DFT results

Crystal	Symmetry	System	Method	Result
TaNb$_2$C$_3$	Immm	(010) surface plane, d$_{slab}$ = 6.7 Å	PBEsol	mean density of states in a window of roughly ±0.2 eV centred on E$_F$ 0.408 states/eV per atom
CuIrAl	Pmmm	neutral Al vacancy, 24-atom cell, from the pure elements	PBEsol	E$_f$ 3.54 eV
WCrGe2Si2	Amm2	Ga substituting for Si (next to 3 Cr, 5 Ge and 2 W), 1 in 12	r2SCAN+rVV10	mean density of states in a window of roughly ±0.4 eV centred on E$_F$ 0.211 states/eV per atom
ordered Mg$_{1.5}$Zn$_{0.5}$GeO$_4$	P$\bar{3}$m1	-	MACE-MPA-0+D3(BJ) (machine-learned potential)	V/N 11.1 Å³ per atom